Computed values

| compound | case | functional | remark | segregation energy from a substitutional site in bulk Si (negative if bound) [eV] |
|---|---|---|---|---|
| Au substituting for Si at the Σ5 (310)[001] symmetric tilt grain boundary in diamond-cubic Si | substituting for Si 3.6 Å from the boundary plane, charge 0, one solute atom per 0.94 nm² | r2SCAN meta-GGA | not checked against measurements | -0.15 |